Simulation summary

crystal; space group; system; method; result
Ba₂CuPd₆S₂Sb₈Sc₈; P4̄m2, no. 115; -; r2SCAN; "mass density 6.31 g/cm3; atomisation energy per atom 4.60 eV per atom; total density of states (TDOS) at EF 0.193 per eV per atom"
S₂SnSr; P2₁/m, no. 11; -; HSE06+D3; "calculated smallest direct band-gap energy Eg,dir 1.89 eV; calculated band gap with SOC 1.83 eV; mass density 4.43 g/cm3; energy relative to competing phases 65 meV/atom"
ThSe2; Pnma; -; r2SCAN+rVV10; calculated energy gap 0.92 eV
Cd3Te2Se; Cc; (010) surface; band alignment (HSE06, as a correction to r2SCAN+rVV10); "HSE06 min(CBO, VBO) vs. InP -0.26 eV; HSE06 valence band offset (hole barrier) from InP at the most stable surface 0.30 eV; HSE06 conduction band offset relative to InP for the most stable surface -0.26 eV"
CoMnPtSn; Pmmn, no. 59; -; r2SCAN; "mass density 11.78 g/cm3; atomisation energy per atom 4.57 eV per atom; total density of states (TDOS) at EF 0.24 per eV per atom"
Ag₆In₁₂IrLi₄Pd₈Rh; F4̄3m, no. 216; (110) surface; r2SCAN; adsorption energy of the undissociated CH₄ molecule with the r²SCAN meta-GGA -0.13 eV
Mn2InN; P63/mmc; -; PBEsol; magnetic moment per atom 0.00 Bohr magnetons per atom
InPd₅Ti₃; P4/nmm, no. 129; interstitial C atom; r2SCAN; "binding energy of a single interstitial C atom 0.68 eV; effective volume of one added carbon atom 8.3 Å³; net spin moment change of the simulation cell after inserting one carbon atom 0.00 μB"
Au₄Bi₆C₉Zr₁₂; C2/m, no. 12; (001) surface; r2SCAN; F adsorption energy (r2SCAN) 0.18 eV
Ca4NiHf3O12; P-1; -; r2SCAN; ΔHf -3.17 eV per atom
AgAu2TaTe4; P-42c; -; HSE06; "calculated smallest direct band-gap energy Eg,dir 1.91 eV; calculated band gap with SOC 1.56 eV"
Na4PbMgIn2Se2S6; P2/m; -; r2SCAN; ΔHf -1.05 eV per atom
aluminum sulfide; Cc, no. 9; (201) surface; r2SCAN; surface energy γ 0.51 J m-2
P₂Ra₄S; I4̄2d, no. 122; -; r2SCAN+rVV10; calculated smallest direct band-gap energy Eg,dir 1.63 eV
BeGeO₃; P6₃cm, no. 185; -; HSE06; calculated energy gap 5.16 eV
Ca(BF4)2; P21/c; -; r2SCAN; "mass density 2.62 g/cm3; energy relative to competing phases 6 meV/atom; atomisation energy per atom 5.41 eV per atom"